Within r2SCAN, copper silicide (Cu2Si) (space group Cm) is found to have a mean Bader charge (Cu) of -0.03 e and a mean Bader charge (Si) of 0.06 e.
Within r2SCAN, Cs2TlLuF6 (space group Fm-3m) is found to have a mean Bader charge (Cs) of 0.92 e, a mean Bader charge (Tl) of 0.88 e, a mean Bader charge (Lu) of 2.32 e and a mean Bader charge (F) of -0.84 e.
C5H9NO6S (space group P-1) was studied in r²SCAN+rVV10, where its mean Bader charge (C) equals 1.09 e, its mean Bader charge (H) equals 0.35 e, its mean Bader charge (O) equals -1.25 e, its mean Bader charge (N) equals -1.16 e and its mean Bader charge (S) equals 0.04 e.
lanthanum zirconium silicide (La2Zr3Si4) (space group P21/c) was studied in r2SCAN, where its mean Bader charge (La) equals 1.31 e, its mean Bader charge (Zr) equals 1.27 e and its mean Bader charge (Si) equals -1.60 e.
Ba2Pd6SiP (space group R-3m) was studied in r2SCAN, where its mean Bader charge (Ba) equals 1.32 e, its mean Bader charge (Pd) equals -0.47 e, its mean Bader charge (Si) equals 0.55 e and its mean Bader charge (P) equals -0.35 e.
Ca2NiCuN (space group P4/mmm) was studied in r2SCAN, where its mean Bader charge (Ca) equals 1.36 e, its mean Bader charge (Ni) equals -0.05 e, its mean Bader charge (Cu) equals -1.10 e and its mean Bader charge (N) equals -1.56 e.
intermetallic Mg2HfTi (space group R3m) was studied in r2SCAN, where its mean Bader charge (Mg) equals 0.57 e, its mean Bader charge (Hf) equals -1.01 e and its mean Bader charge (Ti) equals -0.12 e.
Within r2SCAN, intermetallic Y3Mg3Cu2Au (space group P-62m) is found to have a mean Bader charge (Y) of 1.52 e, a mean Bader charge (Mg) of 1.30 e, a mean Bader charge (Cu) of -2.56 e and a mean Bader charge (Au) of -3.37 e.
Within r²SCAN+rVV10, SnGeSe2 (space group Pmc21) is found to have a mean Bader charge (Sn) of 0.91 e, a mean Bader charge (Ge) of 0.65 e and a mean Bader charge (Se) of -0.78 e.
C10H10O3 (space group P-1) was studied in r²SCAN+rVV10, where its mean Bader charge (C) equals 0.24 e, its mean Bader charge (H) equals 0.12 e and its mean Bader charge (O) equals -1.22 e.
Within r2SCAN, CaLaPtAu (space group Amm2) is found to have a mean Bader charge (Ca) of 1.40 e, a mean Bader charge (La) of 1.52 e, a mean Bader charge (Pt) of -1.57 e and a mean Bader charge (Au) of -1.34 e.
LiCeOSe (space group P4/nmm) was studied in r2SCAN, where its mean Bader charge (Li) equals 0.87 e, its mean Bader charge (Ce) equals 2.03 e, its mean Bader charge (O) equals -1.33 e and its mean Bader charge (Se) equals -1.57 e.
magnesium zinc telluride (MgZnTe2) (space group Cm) was studied in r²SCAN+rVV10, where its mean Bader charge (Mg) equals 1.60 e, its mean Bader charge (Zn) equals 0.63 e and its mean Bader charge (Te) equals -1.11 e.
LaAgZnF6 (space group P42nm) was studied in r2SCAN, where its mean Bader charge (Ag) equals 0.79 e, its mean Bader charge (La) equals 2.36 e, its mean Bader charge (Zn) equals 1.53 e and its mean Bader charge (F) equals -0.78 e.
Within r2SCAN, yttrium manganese sulfide (Y6MnS8) (space group Fm-3m) is found to have a mean Bader charge (Y) of 1.84 e, a mean Bader charge (Mn) of 1.25 e and a mean Bader charge (S) of -1.53 e.
vanadium platinum boride (VPtB) (space group Cmcm) was studied in r2SCAN, where its mean Bader charge (V) equals 1.34 e, its mean Bader charge (Pt) equals -0.62 e and its mean Bader charge (B) equals -0.72 e.
potassium neptunium chloride (KNpCl6) (space group R-3) was studied in r²SCAN+rVV10, where its mean Bader charge (K) equals 0.91 e, its mean Bader charge (Np) equals 2.37 e and its mean Bader charge (Cl) equals -0.55 e.
EuGe3I8 (space group P3m1) was studied in r²SCAN+rVV10, where its mean Bader charge (Eu) equals 1.42 e, its mean Bader charge (Ge) equals 0.76 e and its mean Bader charge (I) equals -0.46 e.
Y4CSe3 (space group Cmmm) was studied in r2SCAN, where its mean Bader charge (Y) equals 1.76 e, its mean Bader charge (C) equals -2.43 e and its mean Bader charge (Se) equals -1.53 e.
copper titanium oxide (Cu2Ti3O8) (space group C2/m) was studied in r2SCAN, where its mean Bader charge (Cu) equals 1.25 e, its mean Bader charge (Ti) equals 2.30 e and its mean Bader charge (O) equals -1.18 e.
Within r2SCAN, Y3Al4 (space group Cmcm) is found to have a mean Bader charge (Y) of 1.48 e and a mean Bader charge (Al) of -1.11 e.
SrSF (space group Cmce) was studied in r2SCAN, where its mean Bader charge (Sr) equals 1.64 e, its mean Bader charge (S) equals -0.77 e and its mean Bader charge (F) equals -0.87 e.
Sc3ZrC2Se2 (space group P3m1) was studied in r2SCAN, where its mean Bader charge (Sc) equals 1.72 e, its mean Bader charge (Zr) equals 1.88 e, its mean Bader charge (C) equals -2.20 e and its mean Bader charge (Se) equals -1.32 e.
Within r²SCAN+rVV10, Pd2Se3 (space group Cmcm) is found to have a mean Bader charge (Pd) of 0.17 e and a mean Bader charge (Se) of -0.11 e.
Within r2SCAN, intermetallic Sc6CuAg5 (space group Immm) is found to have a mean Bader charge (Sc) of 1.54 e, a mean Bader charge (Cu) of -1.53 e and a mean Bader charge (Ag) of -1.54 e.
thallium strontium vanadium sulfide (TlSrVS4) (space group P21/m) was studied in r²SCAN+rVV10, where its mean Bader charge (Tl) equals 0.70 e, its mean Bader charge (Sr) equals 1.55 e, its mean Bader charge (V) equals 1.59 e and its mean Bader charge (S) equals -0.96 e.
Within r²SCAN+rVV10, C12H23NO4 (space group Cc) is found to have a mean Bader charge (C) of 0.34 e, a mean Bader charge (H) of 0.09 e, a mean Bader charge (O) of -1.27 e and a mean Bader charge (N) of -1.14 e.
Na2SnGeO5 (space group P4/nmm) was studied in r2SCAN, where its mean Bader charge (Na) equals 0.88 e, its mean Bader charge (Sn) equals 2.47 e, its mean Bader charge (Ge) equals 2.47 e and its mean Bader charge (O) equals -1.34 e.
Within r2SCAN, intermetallic Nb5CuSn3 (space group P63/mcm) is found to have a mean Bader charge (Nb) of 0.74 e, a mean Bader charge (Cu) of -0.85 e and a mean Bader charge (Sn) of -0.95 e.
Zr5Si3P (space group P63/mcm) was studied in r2SCAN, where its mean Bader charge (Zr) equals 1.34 e, its mean Bader charge (Si) equals -1.73 e and its mean Bader charge (P) equals -1.48 e.
Within r2SCAN, palladium gallium phosphide (Pd8Ga2P) (space group C2/m) is found to have a mean Bader charge (Pd) of -0.18 e, a mean Bader charge (Ga) of 0.67 e and a mean Bader charge (P) of 0.10 e.
Cs2BeTe2 (space group Ibam) was studied in r²SCAN+rVV10, where its mean Bader charge (Cs) equals 0.75 e, its mean Bader charge (Be) equals 1.52 e and its mean Bader charge (Te) equals -1.51 e.